Simulation summary

We ran r2SCAN+rVV10 on an inhibitor layer of acetic acid (bound by AcOH → C2H3O2* + ½ H2) on clean Cu(111) (A = 1.48 nm² per cell) (remark: this method missed its lab check on layers' densities and losses) and found that its reaction energy per added molecule (from 4.7 to 5.4 per nm²) is -0.87 eV, its reaction energy per added molecule (from 5.4 to 6.1 per nm²) is -1.02 eV, its reaction energy per added molecule (from 6.1 to 6.7 per nm²) is -0.71 eV and its reaction energy per added molecule (from 6.7 to 7.4 per nm²) is 0.28 eV.
When an ordered monolayer of the sulfonic acid C18H38O3S (R-SO3H → RSO3* + H*, R = octadecyl, H* on a surface anion) on bare monoclinic HfO2(001) is calculated with r2SCAN+rVV10 on rev-vdW-DF2 geometries (remark: not checked against measurements; a small difference, which magnifies errors; at one density or more, includes a rearrangement of the surface), the reaction energy per added molecule (on going from 2.53 to 3.79 per nm², negative if favourable) is -4.7 eV.
When an ordered monolayer of the thiol C12H26S (R-SH → RS* + ½ H2, R = dodecyl) on clean Ru(0001) is calculated with rev-vdW-DF2 (remark: not checked against measurements; a small difference, which magnifies errors), the reaction energy per added molecule (on going from 3.97 to 4.54 per nm², negative if favourable) is -3.1 eV and the reaction energy per added molecule (on going from 4.54 to 5.29 per nm², negative if favourable) is -2.7 eV.
When an inhibitor layer of methanesulfonic acid (bound by MeSO3H → CH3SO3* + ½ H2) on clean Mo(110) (A = 1.54 nm² per cell) is calculated with r2SCAN+rVV10 (remark: this method missed its lab check on layers' densities and losses), the reaction energy per added molecule (from 3.9 to 4.6 per nm²) is -2.50 eV, the reaction energy per added molecule (from 4.6 to 5.2 per nm²) is -2.14 eV, the reaction energy per added molecule (from 5.2 to 5.9 per nm²) is -1.34 eV and the reaction energy per added molecule (from 5.9 to 6.5 per nm²) is 0.97 eV.